Computed values

DFT (r2SCAN) gives a (001)-oriented surface of Ta<sub>3</sub>Al (Cmcm) (7.0 Å thick film) a surface energy γ of 2.52 J m-2.
DFT (LDA) predicts that a (100)-oriented surface of CdZn<sub>2</sub>SSe<sub>2</sub> (I-4m2) (10.0 Å thick film) (remark: doubtful: it includes the strain energy of another functional's geometry) has a surface energy γ of 0.58 J m-2.
hybrid DFT (HSE06) gives a (110)-oriented surface of Pb<sub>3</sub>Se<sub>2</sub>Te (P2/m) (11.4 Å thick film) a surface energy γ of 0.32 J m-2.
PET-OMat-S (machine-learned potential) predicts that a (110)-oriented surface of MgScZnIn (F-43m) (21.6 Å thick film) has a surface energy γ of 0.71 J m-2.
DFT (r2SCAN) predicts that a (10-11)-oriented surface of Pt<sub>2</sub>PdIn<sub>4</sub> (R-3m) (3.6 Å thick film) has a surface energy γ of 0.80 J m-2.
hybrid DFT (HSE06) predicts that a (10-11)-oriented surface of Ag<sub>2</sub>Cu<sub>2</sub>In (R-3m) (5.0 Å thick film) (remark: doubtful: it includes the strain energy of another functional's geometry) has a surface energy γ of 0.64 J m-2.
hybrid DFT (HSE06) predicts that a (110)-oriented surface of Mn<sub>5</sub>Fe<sub>2</sub>Ni<sub>3</sub> (Cmmm) (6.9 Å thick film) (remark: doubtful: it includes the strain energy of another functional's geometry) has a surface energy γ of 2.12 J m-2.
r²SCAN+SOC predicts that a (110)-oriented surface of TaWN<sub>2</sub> (Cmc2<sub>1</sub>) (8.1 Å thick film) (remark: doubtful: it includes the strain energy of another functional's geometry) has a surface energy γ of 2.33 J m-2.
hybrid DFT (HSE06) predicts that the (001) surface of Cu4MnTe4 (I-42m) (17.7 Å film) (remark: doubtful: it includes the strain energy of another functional's geometry) has a surface energy γ of 0.39 J m-2.
DFT (r2SCAN) predicts that a (0001)-oriented surface of Rh<sub>3</sub>Al<sub>4</sub> (R-3m) (13.4 Å thick film) has a surface energy γ of 1.62 J m-2.
DFT-PBEsol gives a (100)-oriented surface of Sr<sub>2</sub>MgRhO<sub>6</sub> (I4/m) (11.0 Å thick film) (remark: not the ground state; doubtful) a surface energy γ of 1.19 J m-2.
DFT (r2SCAN) gives the (11-20) surface of IrF3 (R-3c) (7.4 Å film) a surface energy γ of 1.41 J m-2.
PET-OMat-S (machine-learned potential) predicts that a (010)-oriented surface of Ca<sub>6</sub>AuZn<sub>5</sub> (Cmmm) (15.3 Å thick film) has a surface energy γ of 0.57 J m-2.
DFT-PBEsol predicts that a (10-10)-oriented surface of Bi<sub>2</sub>AsTe (R-3m) (6.5 Å thick film) has a surface energy γ of 0.46 J m-2.
DFT (r2SCAN) predicts that a (100)-oriented surface of LaRuPdSi<sub>2</sub> (I-4m2) (12.3 Å thick film) has a surface energy γ of 1.60 J m-2.
DFT-PBEsol gives the (010) surface of MgPd3P (P21/m) (7.8 Å film) a surface energy γ of 1.22 J m-2.